{"formula": "tungsten(IV) sulfide", "case": "two-dimensional (2D) nanosheet, +0.8% biaxial strain in its plane", "xc": "WC", "E_vac − E_CBM [eV]": 3.95}
{"formula": "InScSe3", "case": "two-dimensional (2D) nanosheet", "xc": "r2SCAN+SOC", "remark": "doubtful", "E_vac − E_CBM [eV]": 4.63}
{"formula": "indium(II) telluride", "case": "two-dimensional (2D) nanosheet", "xc": "HSE06@PBE", "E_vac − E_CBM [eV]": 3.51}
{"formula": "Zr2P2ClBr", "case": "sheet, +1% biaxial strain in its plane", "xc": "AM05", "remark": "doubtful", "E_vac − E_CBM [eV]": 3.86}